Calculated properties

SnGeS4 in P21 was studied in HSE, where its mean bond length at the Sn site for 4-fold coordination equals 2.423 Å and its mean bond length at the Ge site for 4-fold coordination equals 2.218 Å. Sn₂SiC₃ in Imm2 was studied in r²SCAN, where its mean bond length at the Sn site for 4-fold coordination equals 2.173 Å.